compound & space group & method & result \\
\hline
KAuPo & #194 & r2SCAN+rVV10 & formation energy per atom -0.59 eV atom⁻¹ \\
LuRhF6 & #148 & r2SCAN meta-GGA & mass density 5.70 g/cm3; energy relative to competing phases 56 meV atom⁻¹; E_coh per atom 4.93 eV atom⁻¹ \\